Computed values

formula	case	method	remark	length of the breaking Nb-H bond in the transition state [Å]	magnitude of the TS imaginary frequency with the slab atoms held fixed [cm⁻¹]	q_ads(TS), net Bader charge [e]	ZPE correction to the forward barrier [eV]
the reaction NbH3Cp2* → NbH2Cp2* + H* on Si-terminated NbSi2(10-12) precovered with 4.9 I per nm²	2.05 nm² cell	rev-vdW-DF2	the barrier may be far too high, as the path may not begin at the reactant's lowest pose; the layer rearranges into a higher form than its reference, and a lower one may exist	2.60	456	-1.59	-0.12